Calculated properties

Q: What does r2SCAN+rVV10 give for a shorted capacitor of wurtzite Al0.67Sc0.33N (0001) between Mo(110) electrodes (8 cation planes thick, ordered alloy with zigzag chains of the rarer cation, bcc Mo strained to fit the film, abrupt single-domain model, at the interface that the polarization points toward) (remark: not checked against measurements)?
A: The area-normalised count of contacts from film scandium to electrode molybdenum is 15.7 per nm², the shortest distance from a film scandium atom to an electrode molybdenum atom is 2.79 Å and the mean interfacial bond length between film Sc and electrode Mo is 3.44 Å.